At the binary-encounter-Bethe (BEB) theory on Hartree-Fock orbitals with an ωB97M-V threshold level, gaseous SeCl(NH2) (name: amidochloroselenium) (remark: not checked against measurements) shows a Maxwell-averaged electron ionisation rate coefficient ⟨σv⟩ at T<sub>e</sub> = 2 eV of 3.5e-16 m³/s, a Maxwell-averaged electron ionisation rate coefficient ⟨σv⟩ at T<sub>e</sub> = 3 eV of 2.6e-15 m³/s, a Maxwell-averaged electron ionisation rate coefficient ⟨σv⟩ at T<sub>e</sub> = 5 eV of 1.5e-14 m³/s and a Maxwell-averaged electron ionisation rate coefficient ⟨σv⟩ at T<sub>e</sub> = 10 eV of 7.3e-14 m³/s.
According to binary-encounter-Bethe (BEB) theory on Hartree-Fock orbitals with an ωB97M-V threshold, gaseous AlH2(OSiH3) (name: dihydrido(siloxo)aluminium) (remark: not checked against measurements) has a Maxwell-averaged electron ionisation rate coefficient ⟨σv⟩ at T<sub>e</sub> = 2 eV of 1.7e-16 m³/s, a Maxwell-averaged electron ionisation rate coefficient ⟨σv⟩ at T<sub>e</sub> = 3 eV of 1.6e-15 m³/s, a Maxwell-averaged electron ionisation rate coefficient ⟨σv⟩ at T<sub>e</sub> = 5 eV of 1.2e-14 m³/s and a Maxwell-averaged electron ionisation rate coefficient ⟨σv⟩ at T<sub>e</sub> = 10 eV of 6.3e-14 m³/s.
At the binary-encounter-Bethe (BEB) theory on Hartree-Fock orbitals with an ωB97M-V threshold level, gaseous Ru(NH2)2 (name: diamidoruthenium) (remark: not checked against measurements; Hartree-Fock's electronic state may differ from DFT's; a ground state's spin is unsure) shows a Maxwell-averaged electron ionisation rate coefficient ⟨σv⟩ at T<sub>e</sub> = 2 eV of 5.4e-16 m³/s, a Maxwell-averaged electron ionisation rate coefficient ⟨σv⟩ at T<sub>e</sub> = 3 eV of 3.4e-15 m³/s, a Maxwell-averaged electron ionisation rate coefficient ⟨σv⟩ at T<sub>e</sub> = 5 eV of 1.9e-14 m³/s and a Maxwell-averaged electron ionisation rate coefficient ⟨σv⟩ at T<sub>e</sub> = 10 eV of 8.4e-14 m³/s.
According to binary-encounter-Bethe (BEB) theory on Hartree-Fock orbitals with an ωB97M-V threshold, gaseous SiF2I2 (name: difluorodiiodosilane) (remark: not checked against measurements) has a Maxwell-averaged electron ionisation rate coefficient ⟨σv⟩ at T<sub>e</sub> = 2 eV of 4.2e-16 m³/s, a Maxwell-averaged electron ionisation rate coefficient ⟨σv⟩ at T<sub>e</sub> = 3 eV of 3.4e-15 m³/s, a Maxwell-averaged electron ionisation rate coefficient ⟨σv⟩ at T<sub>e</sub> = 5 eV of 2.1e-14 m³/s and a Maxwell-averaged electron ionisation rate coefficient ⟨σv⟩ at T<sub>e</sub> = 10 eV of 1e-13 m³/s.
According to binary-encounter-Bethe (BEB) theory on Hartree-Fock orbitals with an ωB97M-V threshold, gaseous Ag(PMe3) (name: (trimethylphosphine)silver) (remark: not checked against measurements; Hartree-Fock's electronic state may differ from DFT's) has a Maxwell-averaged electron ionisation rate coefficient ⟨σv⟩ at T<sub>e</sub> = 2 eV of 4.1e-15 m³/s, a Maxwell-averaged electron ionisation rate coefficient ⟨σv⟩ at T<sub>e</sub> = 3 eV of 1.3e-14 m³/s, a Maxwell-averaged electron ionisation rate coefficient ⟨σv⟩ at T<sub>e</sub> = 5 eV of 4.4e-14 m³/s and a Maxwell-averaged electron ionisation rate coefficient ⟨σv⟩ at T<sub>e</sub> = 10 eV of 1.5e-13 m³/s.
According to binary-encounter-Bethe (BEB) theory on Hartree-Fock orbitals with an ωB97M-V threshold, gaseous Au(NH3) (name: amminegold) (remark: not checked against measurements; Hartree-Fock's electronic state may differ from DFT's) has a Maxwell-averaged electron ionisation rate coefficient ⟨σv⟩ at T<sub>e</sub> = 2 eV of 9.4e-16 m³/s, a Maxwell-averaged electron ionisation rate coefficient ⟨σv⟩ at T<sub>e</sub> = 3 eV of 4.7e-15 m³/s, a Maxwell-averaged electron ionisation rate coefficient ⟨σv⟩ at T<sub>e</sub> = 5 eV of 2.1e-14 m³/s and a Maxwell-averaged electron ionisation rate coefficient ⟨σv⟩ at T<sub>e</sub> = 10 eV of 8.4e-14 m³/s.
At the binary-encounter-Bethe (BEB) theory on Hartree-Fock orbitals with an ωB97M-V threshold level, gaseous VO(NH2)2 (name: diamidooxovanadium) (remark: not checked against measurements; its ionization threshold is unsure; Hartree-Fock's electronic state may differ from DFT's) shows a Maxwell-averaged electron ionisation rate coefficient ⟨σv⟩ at T<sub>e</sub> = 2 eV of 2.6e-16 m³/s, a Maxwell-averaged electron ionisation rate coefficient ⟨σv⟩ at T<sub>e</sub> = 3 eV of 1.9e-15 m³/s, a Maxwell-averaged electron ionisation rate coefficient ⟨σv⟩ at T<sub>e</sub> = 5 eV of 1.2e-14 m³/s and a Maxwell-averaged electron ionisation rate coefficient ⟨σv⟩ at T<sub>e</sub> = 10 eV of 6.2e-14 m³/s.
At the binary-encounter-Bethe (BEB) theory on Hartree-Fock orbitals with an ωB97M-V threshold level, gaseous [CuF]2 (name: copper monofluoride dimer) (remark: not checked against measurements; its ionization threshold is unsure; Hartree-Fock's electronic state may differ from DFT's) shows a Maxwell-averaged electron ionisation rate coefficient ⟨σv⟩ at T<sub>e</sub> = 2 eV of 8.4e-17 m³/s, a Maxwell-averaged electron ionisation rate coefficient ⟨σv⟩ at T<sub>e</sub> = 3 eV of 7.7e-16 m³/s, a Maxwell-averaged electron ionisation rate coefficient ⟨σv⟩ at T<sub>e</sub> = 5 eV of 6e-15 m³/s and a Maxwell-averaged electron ionisation rate coefficient ⟨σv⟩ at T<sub>e</sub> = 10 eV of 3.8e-14 m³/s.